Calculated properties

binary-encounter-Bethe (BEB) theory on G0W0 levels//ωB97X-D3(BJ) predicts that gaseous Ni(OAc) (name: (acetato)nickel) (remark: not checked against measurements) has a peak total electron-impact ionization cross section of 12.8 Å² and an electron energy at the peak of the ionization cross section of 94 eV.
RPBE//r2SCAN+rVV10 predicts that initially unpassivated, dimerized silicon (100) in the buckled p(2×2) structure, after adsorbing 13.5 iodine atoms per nm² (1.18 nm² cell) (remark: a rebuilt layer, which a real surface needn't reach; r2SCAN+rVV10 missed its lab check on level shifts) has a shift of the vacuum level from the unmodified surface (against the potential deep in the slab) of 0.55 eV.
TASK predicts that interstitial H near the interface of ZrO2/SiO2 on Si(001) (0.7 Å into the amorphous SiO2 from interface 2, the first interface of SiO2 with ZrO2, bonded to 1 O at charge +1, bonded to 1 Zr at charge -1) (remark: one site in one model; shallow levels aren't counted; its depth differs with its charge) has a stable charge with the Fermi level at the VBM of Si of 1 e and a stable charge with the Fermi level at the CBM of Si of -1 e.
transition-state theory on r2SCAN+rVV10 predicts that the reaction Ge-Se + H2 → Ge-H + H-Se of one molecule with one Ge-Se bond in a-GeSe (at one 2.52 Å bond picked as typical, with the attacked Ge bonded to 3 Se, and the leaving Se to 2 Ge at an angle of 109° to the bond) (remark: not checked against measurements; a learned potential made the glass; may be several orders of magnitude too high; the attacked bond doesn't fully break; no tunnelling or back reaction) has a log10 of the rate constant in s⁻¹ (once the molecule is beside the bond, 25 °C) of -10.4.
r2SCAN predicts that the V_Ru–N complex in tetragonal ruthenium dioxide (No. 136) (N next to 1 O, one O atom moved from its own site to a site of Ru) (remark: run without spin, though r2SCAN would give the crystal moments) has a shortest N-O distance of 1.18 Å and a distance of N from the nearest ideal O site (a vacated one) of 0.10 Å.
r2SCAN+rVV10 predicts that the reaction Sn(dmae)* + Hdmae(g) → Sn(dmae)2* + H* (on O) (dmae = 2-dimethylaminoethoxide) at a top Sn atom (originally bonded to 5 O) on bare rutile SnO2(110) (1.29 nm² cell) (remark: not checked against measurements; a state may be metastable; crowded by its periodic images; sensitive to the slab's thickness) has a reaction energy of the ligand's uptake of -0.55 eV.
r2SCAN+rVV10 on rev-vdW-DF2 geometries gives an ordered monolayer of the carboxylic acid C9H18O2 (R-COOH → RCOO* + H*, R = octyl, H* on a surface anion) on uncoated hexagonal La2O3 (0001) (remark: this kind of calculation missed its lab check; at one density or more, includes a rearrangement of the surface) a packing density with the lowest energy per molecule (out of 2.99, 3.74 and 4.99) of 3.74 molecules/nm².
PBE0-D4//rev-vdW-DF2 predicts that gaseous Zr2(NMe2)8 in the saturated vapor over solid Zr2(NMe2)8 (molecular crystal, space group C2/c, 2 formula units per primitive cell, hypothetical packing copied from the Hf analogue) (remark: the same calculation in rev-vdW-DF2 missed its lab check on differences between like compounds; melting and decomposition are ignored; this method overstates metal-organics' vapor pressures, on average over tenfold; a very soft mode may overstate the entropy and pressure) has a mole fraction (at the temperature where the vapor pressure is 1 Torr) of 2e-12.
r2SCAN predicts that H interstitial in 3:1:2 (In:Si:Zn) amorphous In-Si-Zn oxide (145-atom sample no. 3) (remark: a learned potential made the glass; not checked against measurements; the RPA puts such levels lower in energy; the trap may ionise in a larger cell) has a transition level below conduction band (+1/-1, between each charge's most stable site) of -0.54 eV.
rev-vdW-DF2 gives B(ads) on Rh(100) (remark: this method missed its lab check) a formation energy (against BH3(g) and H2(g)) of -2.31 eV.
LAK on r2SCAN geometries predicts that a hydroxyl's H at interstitial H (charge +1) in amorphous In-Zn oxide (In:Zn = 1:3) (remark: such values missed their lab check, which had only other elements; a learned potential made the glass; some sites include a lasting rearrangement of the glass) has a size of the quadrupole coupling C_Q of ²H (mean over 31 sites) of 0.215 MHz, a size of the quadrupole coupling C_Q of ²H (lowest of 31 sites) of 0.071 MHz, a size of the quadrupole coupling C_Q of ²H (highest of 31 sites) of 0.297 MHz, a scatter (1σ) of the size of the quadrupole coupling C_Q of ²H (over 31 sites) of 0.058 MHz, a size of the quadrupole coupling C_Q of ²H (mean over the 6 sites where its O is bonded to 2 In and 1 Zn) of 0.189 MHz and a size of the quadrupole coupling C_Q of ²H (mean over the 4 sites where its O is bonded to 1 In and 1 Zn) of 0.193 MHz.
ωB97M-V/C-PCM//B3LYP-D4 gives the Si(NHSiH3)(NH2)2-NH2 + H3PO4 reaction in water (Si–N bond breaking, silicon nitride cluster model) (3 further explicit waters, etchant at 1 mol/L, associative path) (remark: this method missed its lab check) a Gibbs energy of the second intermediate relative to the separated reactants (adduct, 25 °C) of -6.6 kJ/mol and a Gibbs energy of the third intermediate relative to the separated reactants (adduct, 25 °C) of -40.2 kJ/mol.
B3LYP-D4/C-PCM predicts that the second transition state in the aqueous cleavage of the Si-O bond of SiF-O at a corner of the prism Si6O9, on the edge between its two triangles, whose other corners bear H (a cluster model of SiO2) by HF (3 further explicit waters, etchant at 1 mol/L, associative path; at this point: Si-O forms) has a Si-O distance (bond to the leaving group) of 1.667 Å, a magnitude of the imaginary frequency of 78 cm-1, a Si-O distance (forming bond) of 3.057 Å and an angle between the forming bond and the bond to the leaving group of 177 degrees.
ωB97M-V/SMD//B3LYP-D4 predicts that F⁻-induced rupture of the Si–Si bond in the model SiGe cluster SiF3-Si(SiH3)(GeH3)2 in water (3 further explicit waters, etchant at 1 mol/L, associative path) (remark: this method missed its lab check; no saddle was found, so a constrained structure stands in for it) has an electronic energy of the first transition state relative to the separated reactants (Si-F forms) of -36.1 kJ/mol.
G0W0@ωB97X-D3(BJ)//ωB97X-D3(BJ) predicts that gaseous Sc(NH2)2 (name: diamidoscandium) (remark: not checked against measurements) has a binding energy of occupied level 1 (counted from the highest, with levels of like energy grouped) of 5.8 eV, a binding energy of occupied level 2 (counted from the highest, with levels of like energy grouped) of 9.3 eV, a binding energy of occupied level 3 (counted from the highest, with levels of like energy grouped) of 12.0 eV, a binding energy of occupied level 4 (counted from the highest, with levels of like energy grouped) of 12.6 eV, a binding energy of occupied level 5 (counted from the highest, with levels of like energy grouped) of 15.6 eV and a binding energy of occupied level 6 (counted from the highest, with levels of like energy grouped) of 25.2 eV.
r2SCAN gives a free-standing 1.06 nm thick (100) film of TiN (Fm-3m) (5 atomic layers, with 5.6 Cl atoms/nm² adsorbed in an ordered layer on the top face, 300 K, current along [011], by projection on atomic spheres) a share of the ballistic conductance (on the adsorbed Cl) of 0.4 %, a share of the ballistic conductance (layer 1 from the top, Ti/N) of 16.1 %, a share of the ballistic conductance (layer 2 from the top, Ti/N) of 19.3 %, a share of the ballistic conductance (layer 3 from the top, Ti/N) of 20.6 %, a share of the ballistic conductance (layer 4 from the top, Ti/N) of 23.2 % and a share of the ballistic conductance (layer 5 from the top, Ti/N) of 20.4 %.
HSE06 gives Si on Al's site next to Ti on Al's site in wurtzite AlN (P63mc) (charge -1, spin 3/2, about C1 symmetry, nucleus: Al with 4 N at 1.85 to 1.91 Å, 5.24 Å from the atom with the most spin) (remark: the isotropic part lacks core polarization) a principal ²⁷Al hyperfine value (smallest in size) of 17.1 MHz, a principal ²⁷Al hyperfine value (middle in size) of 17.3 MHz and a principal ²⁷Al hyperfine value (largest in size) of 19.7 MHz.
DD-r2SCAN gives H at an interstitial site (H_i) in cubic cuprous oxide (No. 224) (net spin 1 μB at charge 0 and 0 μB at charge -1, in a metastable form at charge -1) a mass-weighted displacement ΔQ between the charge states (0/-1) of 1.96 amu^½ Å and a largest displacement of an atom between the charge states (0/-1) of 0.08 Å.
finite-field PBEsol predicts that those unreacted P-H bonds that were held in place (3 per cell) around the step Zn(CH3)2(g) + H* → ZnCH3* + CH4(g) (at a surface P atom; with one H on each dimer) on In0.5Ga0.5P(001)-2x2 covered with H (1.3 nm² cell) (remark: not checked against measurements; each bond is taken as a local mode) has a summed infrared intensity of their stretches (before the step, field normal to the surface) of 6 km/mol.
HSE06 gives an added F atom (bonded to 1 Si at 1.57 Å; 4.2 Å into the amorphous SiO2 from the interface) at a Si dangling bond (backed by three O) with added F (charge 0; 4.0 Å into the amorphous SiO2 from the interface) in a stack of Si(001)–SiO2 interface model 4 (remark: one small model of the interface) an intrinsic-atomic-orbital (IAO) charge of F (ground state) of -0.53 e.
rev-vdW-DF2 with HSE06 band edges gives a Cr-on-Zn substitution (Cr_Zn) in tetragonal ordered Mg0.5Zn0.5Se (No. 115) (an ordered alloy, with the pure elements as reservoirs) (remark: not checked against measurements) a formation energy with Fermi level in mid gap of 1.69 eV and a most stable charge with Fermi level in mid gap of 0.00 e.
harmonic transition-state theory on optB88-vdW//rev-vdW-DF2 gives dissociation of adsorbed SiH2I2 into SiHI2* and H* on Si-terminated TaSi2(10-12) bearing 7.9 CH3O per nm² (1.53 nm² cell) (remark: the same calculation in rev-vdW-DF2 missed its lab check on clean surfaces' barriers; the surface itself rearranges; the layer rearranges into a lower form than its reference; the layer has a lower arrangement that the search missed; counts from the reactant's rearranged layer; the top may be too high, as its layer is in a higher form than the reactant's; the search may have missed a lower arrangement of the layer; may include a further rebuilding of the surface) a log10 of the backward rate constant in s⁻¹ (300 °C, per site at unit coverages) of 0.9.
harmonic transition-state theory on rev-vdW-DF2 gives the reaction Sc(Me-amd)Cp2* → ScCp2* + Me-amd* on Al/Sc-terminated Al3Sc(111) precovered with 6.9 CH3 per nm² (2.03 nm² cell, Me-amd: N,N'-dimethylacetamidinate) (remark: this method missed its lab check on clean surfaces' barriers; the layer rearranges into a higher form than its reference, and a lower one may exist; DFT didn't follow the whole path; may be too fast, as any rise to the separated fragments isn't counted) a log10 of the forward rate constant in s⁻¹ (200 °C) of -18.2, a log10 of the forward rate constant in s⁻¹ (300 °C) of -13.2, a log10 of the forward rate constant in s⁻¹ (400 °C) of -9.7 and a log10 of the reaction probability per collision from the gas (300 °C, if the layer doesn't block it) of -26.7.
r2SCAN predicts that the 10 non-hydroxyl O atoms (those within 4 Å of the defect) at interstitial H (charge -1; as a hydroxyl; nearest metals Zn at 2.5 Å, In at 2.6 Å, In at 2.9 Å, In at 2.9 Å and In at 3.0 Å) in indium zinc oxide (amorphous, 5 In per 1 Zn) (remark: not checked against measurements; a learned potential made the glass; it may ionize in a larger cell; metals trap two of the electrons, and in HSE06 such forms are almost never as stable as charge +1; without the cell's charged background, about 0.2 eV higher per unit of positive charge) has a mean initial-state O 1s binding-energy shift (relative to the same atoms without the defect) of -0.03 eV.